Computed values

Calculations on monoclinic Sr₂Ca₄TeSe₅ (C2, monoclinic) with HSE06 hybrid DFT yield a computed bandgap energy of 2.8 eV. Calculations on monoclinic Ba₂C₂Te (C2/m, monoclinic) with r2SCAN meta-GGA yield a hole effective mass (harmonic mean over directions) of 0.755 m₀.